OFR2 run on SnPbGe3Si3 (Pm), +2% isotropic strain within the (001) plane finished: N(E) within ~0.2 eV of E_F = 0.051 states/eV per atom